Computed values

Formula  Space group  System  Method  Remark  Result
hcp Cu  P6_3/mmc, No. 194  under biaxial strain of +1.2% in the (11-20) plane  WC  doubtful  E_strain 2.612 meV/atom
Li6PAs  P4/mmm, No. 123  -  PET-OMAD-S (machine-learned potential)  -  heat of formation -0.46 eV atom⁻¹